When SnGe2S3 (P21/m) is calculated with r2SCAN+rVV10, the density is 4.370 g cm⁻³, the average nearest-neighbour interatomic distance is 2.443 angstrom, the cell length a is 5.672 angstrom, the unit-cell parameter b is 3.737 angstrom, the lattice parameter c is 12.99 angstrom and the angle between the a and c axes of the conventional cell is 96.27 degrees. When tetragonal Nb3MoRu2 (P4/mmm, No. 123) (-1% biaxial strain parallel to (001)) is calculated with r2SCAN meta-GGA, the density of states N(E) averaged over approximately EF ± 0.2 eV is 0.712 states/eV per atom, the strain energy per atom is 4.475 meV atom⁻¹ and the average in-plane stress (tensile positive) is -4.269 GPa. When tetragonal Rh5Ni2 (I4/mmm, No. 139) is calculated with PET-OMat-S (machine-learned potential), the Voigt–Reuss–Hill shear modulus is 120.9 GPa, the VRH Young's modulus is 307.3 GPa, the C11 is 401.0 GPa, the C12 is 122.7 GPa, the C13 is 171.4 GPa and the C33 is 289.7 GPa. When orthorhombic Pb2ZnTe3 (Immm, No. 71) is calculated with HSE06 hybrid DFT, the calculated bandgap energy is 0.0 eV. When Ge4Si7C (P3m1) is calculated with PET-MAD-S 1.6 (machine-learned potential), the E_f is 0.2 eV/atom. We ran optPBE-vdW on tetragonal ZnAl2SiN4 (I-42m, No. 121) and found that its C33 is 280.6 GPa, its C44 is 174.5 GPa, its isotropic Poisson ratio (VRH) is 0.241, its vL (polycrystal) is 9.446 km s⁻¹, its S-wave velocity of the polycrystalline material is 5.514 km s⁻¹ and its Debye characteristic temperature from elastic data is 828.0 K. When rhombohedral Sc3VHf3N8 (R-3m, No. 166) is calculated with PBEsol+DMFT, the long-time d-shell moment in the paramagnet (maximum over sites) is 0.534 μB, the largest equal-time local magnetic moment of any d shell is 1.673 μB and the effective mass enhancement is 1.390. When triclinic C10H14O4Pt (P-1, No. 2) (P = 1.5 GPa) is calculated with DD-RSH-CAM, the calculated bandgap energy is 5.1 eV.